First-principles data

[GGA-PBEsol] CoSi2 [Fm-3m], interstitial Mo next to a vacancy of Co, in a hole beside the vacant site (remark: not checked against measurements): formation energy relative to that of off-center Mo on Co's site = -0.45 eV, formation energy relative to that of Mo's most stable site (extreme Co-rich limit, where a native defect costs no energy) = 1.18 eV, formation energy relative to that of Mo's most stable site (extreme Si-rich limit, where a native defect costs no energy) = 0.32 eV, formation energy relative to that of Mo's most stable site (chemical potentials midway between their two extremes) = 0.75 eV